DFT results

DFT-r2SCAN gives Ga_Mo in Mo3Al (space group Pm-3n, #223) a Ga Bader charge of -0.33 e, a local magnetic moment on Ga of 0 μ_B, a V_rel of 1.1 Å3, a nearest Ga–Mo separation of 2.53 Å and a nearest Ga–Al separation of 2.75 Å.

RPBE//rev-vdW-DF2 predicts that adsorbed RhCl(PF3)2 on Rh(111) with preadsorbed O at 5.1 atoms/nm² (simulation cell of 1.57 nm² in the surface plane) (remark: the same calculation in rev-vdW-DF2 missed its lab check on clean surfaces; it may split as it lands) has an E_ads − E_ads(clean surface), positive if weaker of 0.68 eV.

HSE06 ΔSCF on r²SCAN+rVV10 geometries gives an N atom (in C6H18N3Sn; bonded to 2 C and Sn; one of 3 alike) of the adsorbed product of the step N-H* + Sn(NMe2)4 → N-Sn(NMe2)3* + HNMe2 on α-cristobalite SiO2(101) with a surface NH2 density of 4.9 nm⁻² (coverage = 0.61/nm2) (remark: its lab check passed, but had no case like this; one of several forms of this termination; the surface is metastable, as it has a lower form; the product may have lower forms) a N 1s BE (vs. E_vac of the adsorbate-free surface, one-point calibration to experiment) of 402.57 eV.

r²SCAN+rVV10 gives the band of the C-C stretch of CH2 bonded to C and Si (mixed with the rock of CH3 bonded to C; wag of CH2 bonded to C and Si; the higher in wavenumber of 2 such; one mode per cell) at the reacting site after the step Si-H* + Si(nPr)Cl3 → Si-Si(nPr)Cl2* + HCl on Si(100)-(2×1), with one H on each dimer atom (1.2 nm² cell) (remark: the product may have lower forms) a harmonic frequency of 1077 1/cm.

r²SCAN+rVV10 gives Ti(0001) with adsorbed SiH2I2 and no other surface species or termination layer (coverage 0.84 per nm², reacted: split into SiH (on Ti), H (on Ti) and 2 × I (on Ti), 1 Si-H and 2 I-Si bonds opened) (remark: the slab's magnetism is unchecked; the slab's magnetism is probably much exaggerated) an E_ads,nl (nonlocal dispersion part of the adsorption energy) of -0.57 eV.

DFT-HSE06 predicts that C on N's site next to a vacancy of B in BN (space group F-43m) (charge -1, spin 1/2, about Cs symmetry, nucleus: B with 4 N at 1.52 to 1.59 Å, 1.52 Å from the atom with the most spin, mean of 2 alike, the higher in isotropic coupling's size of 2 such) has a CQ(¹¹B) of -0.55 MHz, an electric field gradient asymmetry parameter of 0.70, a spin-up minus spin-down electron count in the atom's Voronoi cell of -0.005 electrons, a Ns↑ − Ns↓ in the atom's PAW sphere of -0.003 electrons and a p contribution to the site's PAW-sphere spin magnetisation of -0.009 electrons.

DFT-r2SCAN gives O-site-doped In2O3 (Ia-3) with [Br]/([Br] + [O]) = 1.04% (4.8×10²⁰ cm⁻³) (regularly spaced neutral dopants, constrained to the pristine r2SCAN cell, no SO coupling) (remark: the same calculation in HSE06 missed its lab check) a calculated band-gap change ΔEg for jellium electron doping of the pure host to the same carrier concentration of -0.009 eV, a blue shift of the absorption edge of the undoped host at the same electron concentration in jellium of 0.846 eV, an optical effective mass m*_opt of the dopant-free host with as many extra electrons and a uniform neutralizing background of 0.329 mₑ and an unscreened ωp of the jellium-compensated pristine host at equal electron concentration of 1.41 eV.

DFT-HSE06 gives Au_Ga in hexagonal gallium nitride (charge +1, spin 3/2, about C3v symmetry, nucleus: N with 4 Ga at 1.93 to 1.96 Å, 4.93 Å from the atom with the most spin, mean of 6 alike) an isotropic hyperfine parameter A_iso of ¹⁴N of 1.00 MHz, an axial part b of the ¹⁴N hyperfine interaction (A∥ = a_iso + 2b) of 0.54 MHz, a ¹⁴N nuclear quadrupole coupling constant of 0.14 MHz, an electric field gradient asymmetry parameter of 0.44, a spin-up minus spin-down electron count in the atom's Voronoi cell of 0.028 electrons and a Ns↑ − Ns↓ in the atom's PAW sphere of 0.001 electrons.

DFT-r2SCAN gives the F-O pair (F off-centre on a vacant Ru site and interstitial O) in Ru (space group P63/mmc) (96-site supercell) (remark: not checked against measurements; may include binding to the vacancy beside F; the interaction reaches far, so further shells and periodic images may matter) an E_bind for the most energetically favourable geometry found (positive if bound) of 2.151 eV.

B3LYP-D4/C-PCM gives the third intermediate in the aqueous cleavage of the Si-N bond of Si(NHSiH3)2(OH)-NHSiH3 (a cluster model of silicon nitride) by HO2⁻ (keeping its O-O bond) (3 further explicit waters, etchant at 1 mol/L, associative path; at this point: adduct) a silicon–nitrogen separation along the bond to the leaving group of 2.072 Å.

r²SCAN+rVV10 predicts that initially bare α-Al2O3(1-102), after replacing 1.6 O per nm² by S (lateral cell area of 1.22 nm²) has a back-bond scission count per cell of 0.

r²SCAN-D4/SMD//B3LYP-D4 gives Ge-Si bond oxidation of the SiGe model cluster GeH(SiH3)2-SiH3 by aqueous peroxyacetic acid/HF (3 extra explicit H2O, preassociated etchant at 1 mol/L, concerted oxidation) (remark: this method missed its lab check; the change with temperature is unreliable; ωB97M-V's barriers for Ge and SiGe are far above those from measured etch rates) a log10 of the Eyring rate constant per bond (s⁻¹) at 80 °C and 1 M preassociated etchant of -0.4.

DFT-HSE06 predicts that Ni on Zr's site in monoclinic ZrO2 (space group P21/c) (net spin 1 μB at charge -1 and 2 μB at charge -2) has an ε(-1/-2) − Ev of 1.40 eV and an Ec − ε(-1/-2) of 3.89 eV.

DFT-HSE06 gives Pd_Ge in diamond-cubic germanium (overall spin moment 1 μB when the defect charge is +1, 0 μB when it is 0) (remark: the spin is unsure; such energies were too low in their lab check) a vertical photoluminescence energy for electron capture at charge +1 of 0.65 eV and a vertical optical ionization energy, hole to the valence band, initial charge state +1 of 0.14 eV.

DFT-r2SCAN predicts that F_O in sinoite (disilicon dinitride oxide) (overall spin moment 0 μB when the defect charge is +1, 1 μB when it is 0) (remark: one charge is never the lowest (negative U); one vibration describes it poorly; such values missed their lab check) has an electron–phonon coupling strength (Huang–Rhys factor) in charge state +1, from the geometry of charge state 0 of 47, an effective phonon energy at charge +1, +1/0 configuration coordinate of 51 meV, an effective phonon energy at charge 0, +1/0 configuration coordinate of 39 meV and a PL band width W(0 K) for hole capture by the 0 state of 0.60 eV.

r²SCAN+rVV10//rev-vdW-DF2 predicts that the surface reaction N2O_ads → NO_ads + N_ads on Ir(111) with 7.8 × 10¹⁴ cm⁻² of preadsorbed Cl (simulation cell of 1.03 nm² in the surface plane) (remark: not checked against measurements; the layer rearranges into a higher form than its reference, and a lower one may exist; the search may have missed a lower arrangement of the layer) has a reaction energy at infinite separation of the adsorbed species of -0.57 eV.

LAK on r²SCAN geometries gives GaP (F-43m) with Se replacing 1.56% of the P atoms (3.9×10²⁰ cm⁻³) (regularly spaced neutral dopants, constrained to the pristine r2SCAN cell, no SO coupling) (remark: not checked against measurements; the sampled k-points may miss some valleys) a Fermi energy above the conduction band edge for jellium doping of the pure host to the same electron density of 0.138 eV.

DFT-HSE06 predicts that P on Si's site next to P on Si's site in β-Si3N4 (space group P63/m) (net spin 0 μB at charge +2 and 1 μB at charge +1) (remark: one charge is never the lowest (negative U); the pair isn't bound at some charges; other motions may carry the capture; such barriers missed their lab check, and real ones can be far lower) has a non-radiative electron-capture barrier by Marcus theory, starting from charge state +2 of 0.07 eV.

ωB97M-V//ωB97X-D3(BJ) predicts that the gas-phase oxidative addition IrH(PF3)3 + CH3CH2I → IrH(C2H5)I(PF3)3 has an Eckart transmission coefficient for the highest-energy transition state at 100 °C of 1.2, an Eckart transmission coefficient for the highest-energy transition state at 200 °C of 1.1, an Eckart transmission coefficient for the highest-energy transition state at 300 °C of 1.1 and an Eckart transmission coefficient for the highest-energy transition state at 400 °C of 1.

DD-PBE0 on HSE06 geometries predicts that Ge on Al's site next to Hf on Al's site in wurtzite AlN (space group P63mc) (charge +1, spin 1/2, about C1 symmetry, nucleus: N with 2 Al at 1.87 to 1.88 Å, 1 Ge at 1.94 Å and 1 Hf at 2.05 Å, 1.94 Å from the atom with the most spin) (remark: this charge is never the stable one) has an isotropic hyperfine parameter A_iso of ¹⁴N of 35.3 MHz, an axial part b of the ¹⁴N hyperfine interaction (A∥ = a_iso + 2b) of 5.46 MHz and a spin-up minus spin-down electron count in the atom's Voronoi cell of 0.116 electrons.

RPBE//rev-vdW-DF2 gives the reaction Al(N(CH3)2)2I* → Al(N(CH3)2)2* + I* on Al/Cu-terminated η2-CuAl(001) (axes b < c < a) (remark: this method puts whole depositions too far uphill) a reaction energy at infinite separation of the adsorbed species of -0.03 eV.

DD-RSH-CAM predicts that Sc_Al in Al4Sb3As (space group P-43m, #215) (alloy with an ordered atomic arrangement) has a single stable charge state of the dopant of 0.00 e.

DFT-HSE06 predicts that the Ti_Ga-Be_Ga associate in beta-gallium oxide (space group C2/m, #12) (charge +1, spin 1/2, on the Ga site with 4 O at a mean 1.84 Å and the Ga site with 6 O at a mean 2.00 Å, about Cs symmetry, nucleus: O with 1 Be at 1.59 Å and 2 Ga at 1.83 to 1.94 Å, 2.68 Å from the atom with the most spin, mean of 2 alike) has an isotropic ¹⁷O hyperfine constant A_iso of -3.16 MHz, an A_dip(¹⁷O) (A∥ = A_iso + 2A_dip) of -4.43 MHz, a ¹⁷O NQCC of 5.53 MHz, an electric field gradient asymmetry parameter of 0.43, a spin-up minus spin-down electron count in the atom's Voronoi cell of 0.023 electrons and a Ns↑ − Ns↓ in the atom's PAW sphere of 0.001 electrons.

r²SCAN+rVV10 predicts that a (111) superlattice of perovskite BaTiO3 and BaZrO3 (3 and 1 cation planes in turn, stress-free, space group Cm, pseudocubic axes a ≤ b ≤ c) (remark: not checked against measurements; functionals give different space groups; the cell is polar, so this may be a frozen ferroelectric's response) has an ionic dipole moment per unit volume from formal charges of 14.9 μC cm⁻².

DFT-HSE06 gives the V_O-W_Hf associate in HZO (space group Pc, #7) (polar orthorhombic phase, Hf and Zr in alternate (001) planes, charge 0, spin 1, on the O site with 2 Hf and 2 Zr at a mean 2.19 Å, about C1 symmetry, nucleus: Hf with 6 O at 2.01 to 2.22 Å, 3.52 Å from the atom with the most spin) a spin-up minus spin-down electron count in the atom's Voronoi cell of -0.021 electrons, a p contribution to the site's PAW-sphere spin magnetisation of -0.001 electrons and a Nd↑ − Nd↓ in the atom's PAW sphere of -0.006 electrons.

ωB97X-D3(BJ) gives the gas-phase WH2F4···AlH3 adduct formed prior to ligand exchange to WH3F3 and AlH2F (total electron spin 0) a S_rel (298 K, 1 bar, separated reactants as zero) of -147.3 J/(mol K), a bond length d_W–Al of the additional bond between the two reacting species of 2.81 Å, a Mayer bond order of the extra tungsten–aluminum bond connecting the two reactant fragments of 0.38, a bond length d_H–Al of the additional bond between the two reacting species of 1.79 Å, a Mayer bond order of the extra hydrogen–aluminum bond connecting the two reactant fragments of 0.30 and a Σq_Hirshfeld (atoms of reactant 1) of -0.09 e.

r²SCAN+rVV10 predicts that polar orthorhombic Hf0.5Zr0.5O2 (S.G. 29, Pca21), 1.56% O site vacancies, uncompensated ((001) film, +2% biaxial strain, Hf16Zr16O63 SQS cell, homogeneous polarization switching via the tetragonal phase) (remark: not checked against measurements; the tetragonal structure is no minimum here, so the path may pass by others) has an end-point energy difference of the switching path (final minus initial) at fixed dopant arrangement of -0.4 meV per formula unit and a spontaneous polarization Ps (half the switched charge along c) of 47.5 μC cm⁻².

r²SCAN ΔSCF on r²SCAN+rVV10 geometries gives a Si atom (bonded to 3 H and N, and to 2 Co of the surface) of intact adsorbed trisilylamine on bare Co(0001) (coverage 1.19 per nm²) (remark: not checked against measurements; at best metastable, as a reacted form is lower) a ΔBE(Si 2p3/2) vs. Si bonded to 3 H and N in SiH3(NSi2H6)(g) (adsorbate-free surface work function added) of -1.67 eV, an initial-state part of the Si 2p3/2 shift (relative to Si bonded to 3 H and N in gaseous SiH3(NSi2H6), after adding the adsorbate-free surface's work function) of 1.34 eV and a final-state (screening) part of the Si 2p3/2 shift (relative to Si bonded to 3 H and N in gaseous SiH3(NSi2H6), after adding the adsorbate-free surface's work function) of -3.01 eV.

DFT-r2SCAN gives a Ga atom (bonded to 5 O; to 4 O without the defect; 2.33 Å from the defect) at an O vacancy holding one H (charge +1; as H on metal; the missing O was bonded to 3 Ga; nearest metals Ga at 1.6 Å, Ga at 1.9 Å, Ga at 2.3 Å, Ga at 3.2 Å and Ga at 3.6 Å) in non-crystalline Ga-Zn oxide of metal composition Ga:Zn = 5:1 (remark: such values missed their lab check; a learned potential made the glass; includes a lasting rearrangement of the glass) a ⁷¹Ga QCC (C_Q) of 20.1 MHz and a quadrupolar asymmetry parameter ηQ of 0.66.

r²SCAN+rVV10 gives the reaction La-O + NH3 → La-NH2 + H-O of one molecule with one La-O bond in La2O3 (amorphous) (transition state, at a typical 2.34 Å La–O bond, attacked La bonded to 7 O, leaving O to 4 La at 96°, 102° and 102° to the bond) (remark: a learned potential made the glass; other bonds change too; the attacked bond doesn't fully break; a higher saddle may lie on the way) an attacked-La Bader charge of 2.06 e, a net Bader charge on the departing O of -1.35 e, a Bader charge of the molecule-derived N of -1.32 e and a Bader charge of the transferred hydrogen of 0.51 e.

r²SCAN+rVV10 gives an MFM capacitor at V = 0 (film: Pca21 Hf0.5Zr0.5O2 (001), both electrodes: Mo (110)) (8 cation planes thick, ordered alloy, bcc Mo strained to fit the film, single domain, polarization counted from cubic fluorite, with In in place of all the outermost cations and 1/2 O removed for each outermost cation at its top interface, polarized away from the top interface, planes counted from the interface that the polarization points away from) (remark: not checked against measurements; an interface reacted) a N(EF) in cation plane 7 of 0.0071 per eV per cation and a N(EF) in cation plane 8 of 0.16 per eV per cation.

ωB97M-V//ωB97X-D3(BJ) predicts that the gas-phase dissociation AsMe2(OSiMe3)⁻ (in loosely held pieces) → AsMe2 + OSiMe3⁻ (remark: not checked against measurements; the ion is at best metastable) has a 0 K dissociation energy of 0.54 eV.